* MnCo5Ge2 (#139): r2SCAN elongation of the equilibrium crystal habit 1.012, flatness of the equilibrium crystal shape 1, percentage area of the main crystallographic form in the equilibrium habit 52 %, average surface energy of the equilibrium crystal shape 1.42 J/m², formation energy E_f of 5 nm NPs 0.112 eV atom⁻¹, sphericity of the equilibrium crystal shape 0.89
* YMg4Rh (Pmma): r2SCAN+rVV10 elongation of the equilibrium crystal habit 1.05, flatness of the equilibrium crystal shape 1.092, percentage area of the main crystallographic form in the equilibrium habit 21 %, average surface energy of the equilibrium crystal shape 1.11 J/m², formation energy E_f of 5 nm NPs -0.096 eV atom⁻¹, sphericity of the equilibrium crystal shape 0.96
* CrZrTe4 (P2/m): r2SCAN+rVV10 elongation of the equilibrium crystal habit 1.03, flatness of the equilibrium crystal shape 2.9, percentage area of the main crystallographic form in the equilibrium habit 51 %, average surface energy of the equilibrium crystal shape 0.38 J/m², formation energy E_f of 5 nm NPs -0.575 eV atom⁻¹, sphericity of the equilibrium crystal shape 0.78
* Sc3IrO7 (#20): r2SCAN elongation of the equilibrium crystal habit 1.121, flatness of the equilibrium crystal shape 1.11, percentage area of the main crystallographic form in the equilibrium habit 55 %, average surface energy of the equilibrium crystal shape 1.09 J/m², formation energy E_f of 5 nm NPs -2.721 eV atom⁻¹, sphericity of the equilibrium crystal shape 0.86
* NbB3 (#15): r2SCAN elongation of the equilibrium crystal habit 1.03, flatness of the equilibrium crystal shape 1.683, percentage area of the main crystallographic form in the equilibrium habit 37 %, average surface energy of the equilibrium crystal shape 2.07 J/m², formation energy E_f of 5 nm NPs -0.364 eV atom⁻¹, sphericity of the equilibrium crystal shape 0.88
* Ti3V2Si3 (P63/mcm): r2SCAN elongation of the equilibrium crystal habit 1, flatness of the equilibrium crystal shape 1.07, percentage area of the main crystallographic form in the equilibrium habit 28 %, average surface energy of the equilibrium crystal shape 2.51 J/m², formation energy E_f of 5 nm NPs -0.525 eV atom⁻¹, sphericity of the equilibrium crystal shape 0.98
* Th2Au (#140): r2SCAN+rVV10 elongation of the equilibrium crystal habit 1, flatness of the equilibrium crystal shape 1.05, average surface energy of the equilibrium crystal shape 1.41 J/m², formation energy E_f of 5 nm NPs -0.146 eV atom⁻¹, sphericity of the equilibrium crystal shape 0.96, {001} Wulff area fraction 5.1 %
* CrB-type niobium monoboride: r2SCAN elongation of the equilibrium crystal habit 1.02, flatness of the equilibrium crystal shape 1.06, percentage area of the main crystallographic form in the equilibrium habit 39 %, average surface energy of the equilibrium crystal shape 3.31 J/m², formation energy E_f of 5 nm NPs -0.552 eV atom⁻¹, sphericity of the equilibrium crystal shape 0.95
* MgAu2F8 (#14): r2SCAN+rVV10 elongation of the equilibrium crystal habit 1.132, flatness of the equilibrium crystal shape 1.39, percentage area of the main crystallographic form in the equilibrium habit 34 %, average surface energy of the equilibrium crystal shape 0.49 J/m², formation energy E_f of 5 nm NPs -1.877 eV atom⁻¹, sphericity of the equilibrium crystal shape 0.90
* Sc4As3S (Cmmm): r2SCAN+rVV10 elongation of the equilibrium crystal habit 1.05, flatness of the equilibrium crystal shape 1.001, average surface energy of the equilibrium crystal shape 0.87 J/m², formation energy E_f of 5 nm NPs -1.615 eV atom⁻¹, sphericity of the equilibrium crystal shape 0.81
* Pd5Te6 (#12): r2SCAN (remark: with most of the surface rearranged) elongation of the equilibrium crystal habit 1.11, percentage area of the main crystallographic form in the equilibrium habit 31 %, sphericity of the equilibrium crystal shape 0.91
* ZrTiN2 (R-3m): r2SCAN elongation of the equilibrium crystal habit 1, flatness of the equilibrium crystal shape 1.005, percentage area of the main crystallographic form in the equilibrium habit 100 %, average surface energy of the equilibrium crystal shape 1.50 J/m², formation energy E_f of 5 nm NPs -1.738 eV atom⁻¹, sphericity of the equilibrium crystal shape 0.81
* HfMn2 (#194): r2SCAN elongation of the equilibrium crystal habit 1.12, flatness of the equilibrium crystal shape 1, percentage area of the main crystallographic form in the equilibrium habit 43 %, average surface energy of the equilibrium crystal shape 2.162 J/m², formation energy E_f of 5 nm NPs 0.073 eV atom⁻¹, sphericity of the equilibrium crystal shape 0.97
* LiRhBi2 (#164): r2SCAN (remark: with most of the surface rearranged) elongation of the equilibrium crystal habit 1, flatness of the equilibrium crystal shape 1.2, percentage area of the main crystallographic form in the equilibrium habit 87 %, average surface energy of the equilibrium crystal shape 0.503 J/m², formation energy E_f of 5 nm NPs -0.223 eV atom⁻¹, sphericity of the equilibrium crystal shape 0.91
* Ti8N5 (#115): r2SCAN elongation of the equilibrium crystal habit 1.01, flatness of the equilibrium crystal shape 1, percentage area of the main crystallographic form in the equilibrium habit 65 %, average surface energy of the equilibrium crystal shape 1.83 J/m², formation energy E_f of 5 nm NPs -1.388 eV atom⁻¹
* NbRhSi (#62): r2SCAN elongation of the equilibrium crystal habit 1.01, flatness of the equilibrium crystal shape 1.03, percentage area of the main crystallographic form in the equilibrium habit 36 %, average surface energy of the equilibrium crystal shape 2.543 J/m², formation energy E_f of 5 nm NPs -0.640 eV atom⁻¹, sphericity of the equilibrium crystal shape 0.95